At the r2SCAN+rVV10//rev-vdW-DF2 level, the decomposition of the AlBr adsorbate to Al and Br adatoms on molybdenum (110) (remark: the same calculation in rev-vdW-DF2 missed its lab check; an earlier saddle may be higher; the saddle is mainly another motion than the bond's breaking) shows an activation energy from the adsorbed reactant of 0.10 eV and a transition-state level on the energy profile, with the gas-phase reactant as zero of -3.12 eV.

According to r2SCAN+rVV10//rev-vdW-DF2, the reaction Ru(cymene)(chd)* → Ru(cyclo[C(C(CH3)2)CHCHC(CH3)CHCH])(chd)* + H* on Ru(0001) precovered with 5.0 H per nm² (1.59 nm² cell, chd: 1,3-cyclohexadiene, cymene: p-cymene) (remark: the same calculation in rev-vdW-DF2 missed its lab check on clean surfaces' barriers; the search may have missed a lower arrangement of the layer) has an activation energy from the adsorbed reactant of 0.29 eV and a change in transition-state energy from the clean surface, with both energies relative to the gas of 0.17 eV.

According to r2SCAN+rVV10//rev-vdW-DF2, dissociation of adsorbed Rh(CF3C(O)CC(CF3)O) into Rh* and CF3C(O)CC(CF3)O* on Rh(111) (remark: the same calculation in rev-vdW-DF2 missed its lab check; the slab's lower magnetic state isn't used) has an activation energy from the adsorbed reactant of 0.62 eV.

At the optB88-vdW//rev-vdW-DF2 level, the dissociation of adsorbed CHCH2OH into adsorbed CCH2OH and H on Ir(111) (remark: the same calculation in rev-vdW-DF2 missed its lab check) shows an activation energy from the adsorbed reactant of 0.40 eV.

At the r2SCAN+rVV10//rev-vdW-DF2 level, the TiI4(a) → TiI3(a) + I(a) step on the C49-TiSi2(021) slab terminated by Si (bulk cell with a < c < b) (remark: the same calculation in rev-vdW-DF2 missed its lab check; the surface itself rearranges; the saddle has no imaginary mode on a rigid slab; it probably has a faster way to split) shows an activation energy from the adsorbed reactant of 0.08 eV.

According to RPBE//rev-vdW-DF2, the reaction CHCHCH* → CHCCH* + H* on Si-terminated hexagonal MoSi2(10-11) has an activation energy from the adsorbed reactant of 1.16 eV.